DFT results

the gas-phase dissociation MoCl3(OMe) → MoCl2(OMe) + Cl by B2GP-PLYP-D3(BJ)//ωB97X-D3(BJ) (remark: not checked against measurements) -> bond dissociation energy at 0 K 3.46 eV
elementary step CH2CH2OH* + O* → CHCH2OH* + OH* on Ru(0001) by rev-vdW-DF2 (remark: this method missed its lab check) -> activation barrier from the separately adsorbed reactants 1.40 eV